Crystal, Case, Method, Remark, Thermochemical onset at 0 K [eV]
the gas-phase dissociative electron attachment e⁻ + ZnCl(OEt) → ZnCl⁻ + OEt, -, CCSD(T)//ωB97X-D3(BJ), not checked against measurements; a structure keeps a stray imaginary mode, 1.59
RhHCl + Cl⁻ channel of DEA to gaseous RhHCl2, -, r2SCAN-D4//ωB97X-D3(BJ), not checked against measurements; a ground state's spin is unsure, -0.20
gas-phase ion-pair formation e⁻ + RhCp(CO)2 → RhCp(CO)⁻ + CO⁺ + e⁻, -, B2GP-PLYP-D3(BJ)//ωB97X-D3(BJ), not checked against measurements, 14.92
SnCl(OH)2 + Cl⁻ channel of DEA to gaseous SnCl2(OH)2, -, ωB97M-V//ωB97X-D3(BJ), not checked against measurements, 0.08
the gas-phase dissociative ionization e⁻ + ZnCl(hfac) → ZnCl + hfac⁺ (rearranged) + 2 e⁻, hfac: hexafluoroacetylacetonato, ωB97M-V//ωB97X-D3(BJ), not checked against measurements, 14.23
the gas-phase ion-pair formation e⁻ + Bi(vinyl)2 → Bi(vinyl)⁺ + C2H3⁻ + e⁻, -, CCSD(T)//ωB97X-D3(BJ), not checked against measurements, 8.94
gas-phase PH3⁺ formation via e⁻ + BH2(PH3) → BH2 + PH3⁺ + 2e⁻, -, PBE0-D3(BJ)//ωB97X-D3(BJ), not checked against measurements, 11.43
the gas-phase dissociative electron attachment e⁻ + NbOCl3 → NbCl3 + O⁻, -, CCSD(T)//ωB97X-D3(BJ), not checked against measurements; some of this molecule's thresholds have a large triples correction, 6.27
gas-phase electron-impact dissociative ionization AlH2(OSiH3) + e⁻ → H⁺ + AlH(OSiH3) + 2e⁻, -, PBE0-D3(BJ)//ωB97X-D3(BJ), not checked against measurements, 17.01
gas-phase dissociative ionization e⁻ + BF3(thf) → BF3⁺ + THF + 2 e⁻, thf: tetrahydrofuran, B2GP-PLYP-D3(BJ)//ωB97X-D3(BJ), not checked against measurements, 16.16
gas-phase dissociative ionization e⁻ + HCOOMe → CH3OCO + H⁺ + 2 e⁻, parent molecule: methyl formate, CCSD(T)//ωB97X-D3(BJ), -, 17.82
electron-impact polar dissociation of AuBr gas to Br⁻ + Au⁺, -, ωB97M-V//ωB97X-D3(BJ), not checked against measurements, 8.22
the gas-phase ion-pair formation e⁻ + InMe2(StBu) → InMe(StBu)⁺ + CH3⁻ + e⁻, -, ωB97M-V//ωB97X-D3(BJ), not checked against measurements, 8.72
gas-phase ion-pair formation e⁻ + BH2(OiPr) → BH2⁻ + OiPr⁺ (rearranged) + e⁻, -, CCSD(T)//ωB97X-D3(BJ), not checked against measurements; a ground state's spin is unsure, 11.51
the gas-phase dissociative electron attachment e⁻ + SeBr → Se⁻ + Br, -, B2GP-PLYP-D3(BJ)//ωB97X-D3(BJ), not checked against measurements, 0.31
the gas-phase ion-pair formation e⁻ + Pt(OH)2 → Pt(OH)⁺ + OH⁻ + e⁻, -, B2GP-PLYP-D3(BJ)//ωB97X-D3(BJ), not checked against measurements; a ground state's spin is unsure, 10.98
the gas-phase ion-pair formation e⁻ + CH2FCHF → C2H3F⁺ + F⁻ + e⁻, "parent molecule: 1,2-difluoroethyl radical", PBE0-D3(BJ)//ωB97X-D3(BJ), not checked against measurements, 8.92
gas-phase dissociative ionization e⁻ + Mo(Me-amd)2 → Mo(Me-amd) + Me-amd⁺ (rearranged) + 2 e⁻, "Me-amd: N,N'-dimethylacetamidinato", ωB97M-V//ωB97X-D3(BJ), not checked against measurements, 12.99
gas-phase ion-pair formation e⁻ + SnH2Me → SnH2⁺ (as loosely held pieces) + CH3⁻ + e⁻, -, PBE0-D3(BJ)//ωB97X-D3(BJ), not checked against measurements, 9.59
gas-phase dissociative electron attachment e⁻ + AuMe(N2) → AuMe⁻ + N2, -, PBE0-D3(BJ)//ωB97X-D3(BJ), not checked against measurements, 0.05
gas-phase N2⁺ formation via e⁻ + Ni(CO)(N2) → Ni(CO) + N2⁺ + 2e⁻, -, B2GP-PLYP-D3(BJ)//ωB97X-D3(BJ), not checked against measurements, 16.86
the gas-phase dissociative ionization e⁻ + SbF2 → SbF + F⁺ + 2 e⁻, -, ωB97M-V//ωB97X-D3(BJ), not checked against measurements, 21.93
reaction Mo(PF3)5(g) + e⁻ → Mo(PF3)4⁻(g) + PF3(g), -, PBE0-D3(BJ)//ωB97X-D3(BJ), not checked against measurements, -0.57
gas-phase dissociative ionization e⁻ + SnMe3(NMe2) → SnMe3⁺ + NMe2 + 2 e⁻, -, ωB97M-V//ωB97X-D3(BJ), not checked against measurements, 9.01